Simulation summary

the reaction SiHCl3* → SiHCl2* + Cl* on Si-terminated Mo3Si(110) precovered with 3.7 PF3 per nm², 1.35 nm² cell / rev-vdW-DF2 (remark: a lower path, on which other bonds change too, may exist) / d$_{TS}$(Cl-Si), breaking bond: 2.28 angstrom / magnitude of the TS imaginary frequency with the slab atoms held fixed: 78 cm⁻¹ / net adsorbate charge at the transition state from Bader analysis: -0.24 e / change in forward activation energy on including zero-point energy: -0.03 eV
SiHCl$_3$* → SiHCl$_2$* + Cl* on Rh(100) / rev-vdW-DF2 (remark: it probably has a faster way to split; further bonds break past the saddle) / d$_{TS}$(Cl-Si), breaking bond: 2.09 angstrom / magnitude of the TS imaginary frequency with the slab atoms held fixed: 117 cm⁻¹ / net adsorbate charge at the transition state from Bader analysis: -0.01 e / change in forward activation energy on including zero-point energy: -0.01 eV